DFT results

gamma2-Mn5Al8 by DFT-r2SCAN → maximum local magnetic moment 3.29 Bohr magnetons, spontaneous magnetization 0.23 T, abs(P(EF)) 18 %
Tl2Mo2TeO9 (C2/c) by r2SCAN+rVV10 → volume per atom 15.7 Å^3/atom
Sr3CrN3 (P6_3/m) by DFT-HSE06 → calculated energy gap 0.00 eV
Fe3Ni3Pt2 (Fmmm) by DFT-r2SCAN → density ρ 12.24 g/cm^3, energy above the convex hull of competing phases 12 meV per atom, cohesive energy per atom 5.15 eV atom⁻¹, electronic DOS g(EF) 0.57 per eV per atom